First-principles data

NiPtAl3 in P-3m1 was studied in a learned potential, quasi-harmonic to first order, on a structure that the potential relaxed and DFT didn't, where its αc (300 K, MLIP) equals 7.6 ppm/°C.

Within DFT-r2SCAN, Cs2HgSnPo4 in I-42m is found to have an ion-clamped dielectric constant (r²SCAN) of 8.81.